Calculated properties

compound  system  theory  remark  log10 of the net rate per site in s⁻¹, ignoring competing reactions (150 °C)  log10 of the net rate per site in s⁻¹, ignoring competing reactions (250 °C)  log10 of the net rate per site in s⁻¹, ignoring competing reactions (350 °C)
amorphous HfO2 with 6.7 OH/nm²  reaction Hf(NO3)4 → Hf(NO3)3* + NO3* at a full inhibitor layer of (dimethylamino)trimethylsilane (bound by SiMe3(NMe2) + H* → SiC3H9* + C2H7N; 2.5 per nm²), less one molecule per cell,, 1.19 nm² supercell, gas pressure 10 Pa  transition-state theory on ωB97M-V//r2SCAN+rVV10  not checked against measurements; one patch of a glass that a learned potential made; the product can fall back, so it assumes a further step that takes 1 s; with estimated vibrations  0.9  1.1  1.2